Computed values

With r2SCAN+rVV10//rev-vdW-DF2, we obtain for an adlayer of NH2 on the Si termination of Mo3Si(110) (1.35 nm² cell) (remark: not checked against measurements; the surface itself rearranges; at best metastable in rev-vdW-DF2) an average formation energy per adsorbate with respect to NH3 and H2 gases, 15.5 adsorbates/nm² of -0.07 eV. With transition-state theory on r2SCAN+rVV10, we obtain for the reaction NH2* + BuSH → SBu* + NH3 (BuSH = butanethiol) on a-Si3N4 slab terminated by NH2 (4.3 nm⁻²) and NH (4.3 nm⁻²) (1.16 nm² cell, gas at 10 Pa) (remark: not checked against measurements; its edge-sharing tetrahedra may be unusually reactive; one patch of a glass that a learned potential made; the slab has a lower form) an Ea,des of the gaseous product at 250 °C (Arrhenius) of 0.43 eV, a log10(ν_des / s⁻¹) of the gaseous product at 250 °C of 14.9 and a decadic logarithm of the rate constant for release of the gaseous product from the surface in s⁻¹ at 250 °C of 10.7. With optB88-vdW//rev-vdW-DF2, we obtain for the elementary reaction TaNBr3* + H* → TaNBr2* + HBr* on ε-TaN(10-11) with N termination (remark: this method puts whole depositions too far uphill) a reaction energy for separately adsorbed reactants and products of 2.11 eV. With LDA on r2SCAN+rVV10 geometries, we obtain for an unsupported (001) nanosheet comprising 6 cationic layers of t-Hf0.5Zr0.5O2 (P42/nmc) (indexed on a 3.6 × 3.6 × 5.2 Å cell, Hf and Zr in alternate planes, with 1 HF taken up on each face per 26 Å² cell) (remark: not checked against measurements) a total energy of the corresponding bulk phase relative to the bulk m-phase (P21/c) of 84.5 meV per cation. Calculations on one Ar atom in hydrogenated amorphous SiCN with 21 atomic percent hydrogen (simulated as Si46N32C26H28) (at one cell's bottleneck, in a ring of 6 Si, 3 C and 3 N atoms, centred 1.29 Å from the nearest atom of the undisturbed glass, closest contact Ar to H 1.98 Å) with rev-vdW-DF2 on r2SCAN+rVV10 geometries (remark: not checked against measurements; the glass is a bond-switching model) yield a permeation activation energy EP (maximum along the most favorable pathway through the glass, measured from the free gas) of 4.77 eV and an energy barrier for diffusion along the easiest path through the glass (highest point minus lowest-energy site) of 5.07 eV. Calculations on the reaction O-H* + Si(nPr)(OMe)3 → O-Si(nPr)(OMe)2* + MeOH (first ligand exchange) on amorphous SiO2 with 4.1 OH groups per square nanometer (1.45 nm² cell) with r2SCAN+rVV10 (remark: this method missed its lab check on barriers; one patch of a glass that a learned potential made) yield an activation energy from the adsorbed state of 1.41 eV, a ΔE‡ measured from the infinitely separated reactants of -0.01 eV, a reverse barrier from the adsorbed products of 1.41 eV and an overall barrier height, largest energy difference between any state and a later, higher one, counting desorption of 1.41 eV. With rev-vdW-DF2, we obtain for 5-layer MoS2 with AbA CaC AcA CbC BcB stacking (sites lettered from the bottom, anions in capitals) (remark: not checked against measurements) an Ev vs. top-surface vacuum level of -5.573 eV and a conduction band minimum relative to the top vacuum level of -4.636 eV. With LDA, we obtain for monoclinic (P21/c) ZrO2 with Ce on 12.5% of the cation sites, with the dopants filling adjacent cation planes in turn, normal to the polar phase's c axis (stress-free, Zr28Ce4O64 cell) (remark: not checked against measurements) an energy relative to the polar orthorhombic Pca2_1 phase of -9.9 meV per formula unit. Calculations on polar orthorhombic (Pca21) ZrO2 with Gd on 18.8% of the cation sites and compensating vacancies on 4.69% of the O sites (stress-free, one quasi-random Zr26Gd6O61 cell) with PBEsol (remark: not checked against measurements; the polar phase is strongly distorted; a more distorted form of the stress-free polar phase is lower; 4f levels left out) yield a calculated band gap Eg (counting any defect levels) of 3.47 eV. Calculations on the loss of one H atom from adsorbed COOH to the Al/Ir-terminated IrAl(110) surface, leaving CO2* and H* with harmonic transition-state theory on rev-vdW-DF2 (remark: this method missed its lab check on barriers) yield a log₁₀ of the forward rate constant kf (s⁻¹) at 200 °C of 5.8, a log₁₀ of the forward rate constant kf (s⁻¹) at 300 °C of 7.1, a log₁₀ of the forward rate constant kf (s⁻¹) at 400 °C of 7.9 and a lg(k_rev/s⁻¹) at 300 °C, site-normalised, unit coverages of 6.2. Calculations on L10 CdPt with PBEsol + Boltzmann transport (remark: the same calculation in r2SCAN missed its lab check) yield a phonon-limited electrical resistivity along a at 673 K of 9.85 μΩ cm, a c-axis phonon-limited resistivity at 673 K of 5.79 μΩ cm and a ρph,avg at 673 K (average over directions) of 7.99 μΩ cm. Calculations on Si–O bond scission in Si(OSiH3)2(OH)-OSiH3, a molecular model of SiO2, via acidic hydrolysis with H3O⁺ in water (3 further explicit waters, etchant at 1 mol/L, associative path) with ωB97M-V/C-PCM//B3LYP-D4 (remark: this method missed its lab check; a structure keeps a stray imaginary mode; probably too high, as the hydronium must stay beside the bond) yield a Gibbs energy ΔG of the 2nd intermediate (addition complex) relative to the infinitely separated reactants at 25 °C of 83.8 kJ mol⁻¹.